{"compound": "As dangling bond backed by one each of Al, Ga and In, with an S atom added, near the interface of Al2O3 on As-terminated In0.5Ga0.5As(001)", "system": "in In0.5Ga0.5As, 0.8 Å from the lower As-terminated In0.5Ga0.5As(001)/Al2O3 interface (no. 2)", "method": "HISS", "remark": "one site in one model; the defect moves or rebonds away from this site; the site was built around H, so may be tight; a lower structure may be missing; the passivant also bonds to other atoms; a nearby site is lower; a lower state of another sort isn't counted; not checked against measurements", "E_b vs. free S atom (E_F = E_v + E_g/2 in In0.5Ga0.5As, > 0 if bound) [eV]": 3.35}
{"compound": "V_O + S near the interface of a-SiO2 on a-InGaZnO4", "system": "depth in a-InGaZnO4 = 0.8 Å, relative to interface 1", "method": "r²SCAN", "remark": "one site in one model; a lower structure may be missing; the passivant doesn't stay bonded at the defect; includes a wider rearrangement of the stack; an unsure charge correction; its depth differs with its charge; not checked against measurements", "E_b(S) at E_F = E_V of a-InGaZnO4 (vs. free S atom, E_b > 0 means bound) [eV]": 7.86, "energy required to remove the S atom to a free atom, with the Fermi level at midgap of amorphous InGaZnO4 [eV]": 4.84}